formula	case	method	remark	result
free-standing HfO2 slab (parent phase: tetragonal P42/nmc, orientation: (110), cation layers: 6)	indices referred to a 3.6 × 3.6 × 5.2 Å cell, 2 O adsorbed as peroxide per 26 Å² surface cell on each side	one-shot HSE06 on r2SCAN+rVV10 orbitals and geometries	not checked against measurements; the bare film was held to its symmetry	ΔE per O added as peroxide (from bare film + O2, ΔE < 0 favourable) 0.128 eV; ΔIP vs. bare film (bulk VBM reference, mean of both surfaces) 0.19 eV
a free-standing (011) film of 6 cation layers cut from polar orthorhombic (Pca21) ZrO2	polar axis c, 1×2 cell, with 1 × (O²⁻ added on the positive face and O²⁻ taken off on the negative face) per 76 Å² cell	r2SCAN on r2SCAN+rVV10 geometries	not checked against measurements; rough, as the bare film leaves this phase	per-pair energy of adding charges to the surfaces of the bare film (negative means energetically favourable) 2.762 eV
a free-standing (001) film of 2 cation layers cut from polar orthorhombic (Pca21) Hf0.5Zr0.5O2	polar axis c, Hf and Zr in alternate planes, with 1 × (OH⁻ added on the positive face and H⁺ added on the negative face) per 26 Å² cell	r2SCAN on r2SCAN+rVV10 geometries	not checked against measurements; it may have no barrier to the lower form; rough, as the bare film leaves this phase; only metastable	ΔE per surface charge pair added by H2O uptake, vs. the bare slab (negative if favorable) -0.718 eV